{"formula": "acetone adsorbed on 4H-SiC(0001), with one OH on each top Si atom", "case": "molecular adsorbate, areal density 1.02 nm⁻²", "xc": "RPBE-D3//r2SCAN+rVV10", "remark": "not checked against measurements; an idealized termination", "adsorption energy (negative if bound) [eV]": -0.32}
{"formula": "NH₃ adsorbed on the Si-terminated Mo₅Si₃(110) surface", "xc": "optB88-vdW//rev-vdW-DF2", "remark": "the same calculation in rev-vdW-DF2 missed its lab check", "adsorption energy (negative if bound) [eV]": -0.92}
{"formula": "O/Ge(100)-p(2×2) (bare surface, buckled dimers)", "case": "θ = 0.78 nm⁻²", "xc": "RPA@PBEsol//r2SCAN+rVV10", "remark": "not checked against measurements; a bond of the surface opens", "adsorption energy (negative if bound) [eV]": -4.88}
{"formula": "ClF₃ adsorbed on hydroxylated α-cristobalite SiO₂(101) with 4.9 single Si–OH groups per nm²", "case": "molecular adsorbate, areal density 0.61 nm⁻²", "xc": "rev-vdW-DF2//r2SCAN+rVV10", "remark": "the same calculation in r2SCAN+rVV10 missed its lab check; at best metastable, as a reacted form is lower in r2SCAN+rVV10", "adsorption energy (negative if bound) [eV]": -0.64}
{"formula": "InMe3 adsorbed on fluorinated monoclinic HfO2(-111), with 18.3 F per nm²", "case": "coverage 0.76 per nm², intact", "xc": "RPA+rSE@PBEsol//r2SCAN+rVV10", "remark": "not checked against measurements; partly dissociated, with a bond stretched by over 18%; the surface is metastable, as it has a lower form; at best metastable, as a reacted form is lower in r2SCAN+rVV10; a bond of the surface opens", "adsorption energy (negative if bound) [eV]": -0.93}
{"formula": "adsorbed O₃ on clean CoSi₂(111) with a Si–Co–Si triple layer as the outermost layer", "case": "molecular adsorbate, areal density 0.91 nm⁻²", "xc": "r2SCAN+rVV10", "remark": "not checked against measurements; at best metastable, as a reacted form is lower in r2SCAN+rVV10", "adsorption energy (negative if bound) [eV]": -3.83}
{"formula": "AlEt3 adsorbed on Ir(111), with a quarter layer of O in fcc hollows (2×2)", "case": "coverage 0.98 per nm², intact", "xc": "r2SCAN+rVV10", "remark": "not checked against measurements; counts from the monomer, though the vapour can be largely dimers; at best metastable, as a reacted form is lower in r2SCAN+rVV10", "adsorption energy (negative if bound) [eV]": -2.41}
{"formula": "AlMe2(OiPr) adsorbed on Si(110), with one H on each top Si atom", "case": "coverage 0.80 per nm², intact", "xc": "r2SCAN+rVV10 in VASP", "remark": "not checked against measurements; counts from the monomer, though the vapour can be largely dimers", "adsorption energy (negative if bound) [eV]": -0.56}
{"formula": "MeSH adsorbed on bare θ-TaN(0001), ending in Ta", "case": "coverage 1.12 per nm², intact", "xc": "r2SCAN+rVV10", "remark": "this method missed its lab check; the surface is metastable, as it has a lower form; at best metastable, as a reacted form is lower in r2SCAN+rVV10", "adsorption energy (negative if bound) [eV]": -2.32}
{"formula": "CF₂ adsorbed on amorphous Al₂O₃ (F: 7.2 nm⁻²)", "case": "molecular adsorbate, areal density 0.90 nm⁻²", "xc": "HSE06-D3//r2SCAN+rVV10", "remark": "not checked against measurements; one small patch, and a learned potential made the glass; the surface is metastable, as it has a lower form; at best metastable, as a reacted form is lower in r2SCAN+rVV10", "adsorption energy (negative if bound) [eV]": -1.06}
{"formula": "SiH4 adsorbed on GaN(0001), with H on three in four of the top Ga atoms", "case": "coverage 0.95 per nm², intact", "xc": "HSE06-D3//r2SCAN+rVV10", "remark": "not checked against measurements; the slab has an unscreened polarization field", "adsorption energy (negative if bound) [eV]": -0.70}
{"formula": "SiMe4 adsorbed on bare anatase TiO2(101)", "case": "molecular adsorbate, areal density 0.86 nm⁻²", "xc": "ωB97M-V//r2SCAN+rVV10", "remark": "not checked against measurements", "adsorption energy (negative if bound) [eV]": -0.69}
{"formula": "Si₂Cl₆ adsorbed on a bare TiN(100) slab", "case": "molecular adsorbate, areal density 0.86 nm⁻²", "xc": "rev-vdW-DF2", "remark": "the same calculation in r2SCAN+rVV10 missed its lab check; partly dissociated, with a bond stretched by over 18%", "adsorption energy (negative if bound) [eV]": -2.85}
{"formula": "adsorbed N₂O on a hydroxylated wurtzite ZnO(101̄0) slab with 3.0 terminal OH, 3.0 bridging OH and 3.0 H₂O per square nanometre", "case": "molecular adsorbate, areal density 0.75 nm⁻²", "xc": "rev-vdW-DF2//r2SCAN+rVV10", "remark": "not checked against measurements", "adsorption energy (negative if bound) [eV]": -0.26}
{"formula": "H2O2 adsorbed on bare Co(0001)", "case": "coverage 1.19 per nm², intact", "xc": "r2SCAN+rVV10", "remark": "this method missed its lab check; at best metastable, as a reacted form is lower in r2SCAN+rVV10", "adsorption energy (negative if bound) [eV]": -0.67}
{"formula": "MoO₂Cl₂ adsorbed on a bare MgO(100) slab", "case": "molecular adsorbate, areal density 0.71 nm⁻²", "xc": "ωB97M-V//r2SCAN+rVV10", "remark": "not checked against measurements; a bond of the surface opens", "adsorption energy (negative if bound) [eV]": -1.70}